indium phosphide (InP) (F-43m), N_P at the P core of the 30° Shockley partial dislocation, Burgers vector 1/6⟨112⟩, line along ⟨110⟩, glide plane (111), core structure: glide set, with its core atoms paired along the line, one defect per 16.7 Å of line
functional: HSE06 on r2SCAN geometries
remark: not checked against measurements
most stable charge state at the dislocation core with the Fermi level at mid-gap: 0.00 e
lowest-formation-energy charge state in the bulk crystal, E<sub>F</sub> at midgap: 0.00 e

gallium arsenide (GaAs) (F-43m), Al_Ga at the Ga core of the 90° Shockley partial dislocation, Burgers vector 1/6⟨112⟩, line along ⟨110⟩, glide plane (111), core structure: glide set, with the double-period reconstruction, one defect per 16.0 Å of line
functional: HSE06 on r2SCAN geometries
remark: not checked against measurements
most stable charge state at the dislocation core with the Fermi level at mid-gap: 0.00 e
lowest-formation-energy charge state in the bulk crystal, E<sub>F</sub> at midgap: 0.00 e

SiC (P6<sub>3</sub>mc), Al interstitial at the C-core 30° basal Shockley partial dislocation, 4H polytype, Burgers vector 1/3⟨1-100⟩, line along ⟨11-20⟩, glide plane (0001), core structure: glide set, with its core atoms paired along the line, one defect per 12.3 Å of line
functional: HSE06 on r2SCAN geometries
remark: not checked against measurements
most stable charge state at the dislocation core with the Fermi level at mid-gap: 1 e
lowest-formation-energy charge state in the bulk crystal, E<sub>F</sub> at midgap: 3 e
core-site defect level (+1/-1) above bulk E<sub>v</sub>: 2.00 eV
charge transition level ε(+3/+1) in the bulk, relative to the VBM: 2.18 eV

AlAs (F-43m), Si on Al's site at the As core of the 90° Shockley partial, Burgers vector 1/6⟨112⟩, line along ⟨110⟩, glide plane (111), core structure: glide set, with the double-period reconstruction, one defect per 16.1 Å of line
functional: HSE06 on r2SCAN geometries
remark: not checked against measurements
most stable charge state at the dislocation core with the Fermi level at mid-gap: 1 e
lowest-formation-energy charge state in the bulk crystal, E<sub>F</sub> at midgap: 1 e